Computed values

| formula | symmetry | case | theory | remark | result |
|---|---|---|---|---|---|
| beta-TiCl3 | - | neutral interstitial titanium (Ti_i), supercell size: 24 atoms | r2SCAN+rVV10 | - | average DOS within approximately ±0.4 eV of the Fermi level 0.462 states/eV per atom; net μ_spin per cell 4.046 μB; largest local magnetic moment (spin contribution) 1.527 μB |
| Re3MoO12 | P4/mmm | N substituting for O (site 4 of 4), 1 in 24 | PBEsol | doubtful | average DOS within approximately ±0.4 eV of the Fermi level 0.196 states/eV per atom |